First-principles data

La2NaRbBr8 (space group P2/m, #10) | r2SCAN+rVV10 shifted to the HSE06 gap | refractive index at 589 nm for light polarized at 35° to a 1.75 | refractive index nb at 589 nm 1.82 | n at 589 nm along the indicatrix axis 38° from the crystallographic c axis 1.85
BiCdFeO4 (space group Cmcm) | r2SCAN+U shifted to the HSE06 gap | refractive index n along [100] at λ = 589 nm 2.33 | refractive index nb at 589 nm 2.44 | c-axis refractive index at 589 nm 2.41
W2H3P4O16 (space group P1, #1) | r2SCAN+U shifted to the HSE06 gap | n at 589 nm along the indicatrix axis 35° from the crystallographic c axis 1.71 | principal refractive index at 589 nm (36° from b) 1.87 | refractive index at 589 nm for light polarized at 6° to a 2.02
UAg3Br2Cl6 (space group C2/m, #12) | r2SCAN+U shifted to the HSE06 gap | n at 589 nm along the indicatrix axis 30° from the crystallographic c axis 2.13 | refractive index at 589 nm for light polarized at 41° to a 2.40 | refractive index nb at 589 nm 2.44
C14H10CdN6O6 (space group C2/c) | r2SCAN+rVV10 shifted to the HSE06 gap | refractive index nb at 589 nm 1.72 | n at 589 nm along the indicatrix axis 4° from the crystallographic c axis 1.77 | principal refractive index at 589 nm (axis close to the bc-plane normal) 2.19
ThSrLi2Cl8 (space group P2/m, #10) | r2SCAN+rVV10 shifted to the HSE06 gap | refractive index at 589 nm for light polarized at 43° to a 1.71 | refractive index nb at 589 nm 1.74 | n at 589 nm along the indicatrix axis 40° from the crystallographic c axis 1.76
C25H20N2O8 (space group P1, #1) | r2SCAN+rVV10 shifted to the HSE06 gap | refractive index at 589 nm for light polarized at 7° to a 1.59 | principal refractive index at 589 nm (31° from b) 1.91 | n at 589 nm along the indicatrix axis 22° from the crystallographic c axis 2.01
alluaudite-type NaMn3H2P3O12 | r2SCAN+U shifted to the HSE06 gap | n at 589 nm along the indicatrix axis 51° from the crystallographic c axis 1.65 | refractive index at 589 nm for light polarized at 27° to a 1.66 | refractive index nb at 589 nm 1.69
CrCaSi2O6 (space group Pbca, #61) | r2SCAN+U shifted to the HSE06 gap | refractive index n along [100] at λ = 589 nm 1.70 | refractive index nb at 589 nm 1.70 | c-axis refractive index at 589 nm 1.68
ZrIn2Na2S6 (space group C2/m, #12) | r2SCAN shifted to the HSE06 gap | refractive index at 589 nm normal to the ab plane 2.41 | refractive index n along [100] at λ = 589 nm 2.83 | refractive index nb at 589 nm 2.86
PaTmGe2O8 (space group I-4m2, #119) | r2SCAN shifted to the HSE06 gap | refractive index at 589 nm (E ⊥ c) 1.93 | c-axis refractive index at 589 nm 2.02
Tl2KF7 (space group Cmmm, #65) | r2SCAN shifted to the HSE06 gap | refractive index n along [100] at λ = 589 nm 1.61 | refractive index nb at 589 nm 1.61 | c-axis refractive index at 589 nm 1.58
C4H12Cu2F4N2O4 (space group C2/c) | r2SCAN+rVV10 shifted to the HSE06 gap | n at 589 nm along the indicatrix axis 33° from the crystallographic c axis 1.55 | refractive index at 589 nm for light polarized at 38° to a 1.58 | refractive index nb at 589 nm 1.59
NpO3F2 (space group C2/m) | r2SCAN shifted to the HSE06 gap + spin-orbit coupling | refractive index nb at 589 nm 1.76 | n at 589 nm along the indicatrix axis 29° from the crystallographic c axis 1.96 | refractive index at 589 nm for light polarized at 32° to a 3.11
CuAu-ordered Ga2SbAs (space group P-4m2) | r2SCAN+rVV10 shifted to the HSE06 gap | refractive index at 589 nm (E ⊥ c) 4.42 | c-axis refractive index at 589 nm 4.38
PdK2At4 (space group P4/mmm, #123) | r2SCAN+rVV10 shifted to the HSE06 gap | refractive index at 589 nm (E ⊥ c) 2.79 | c-axis refractive index at 589 nm 1.89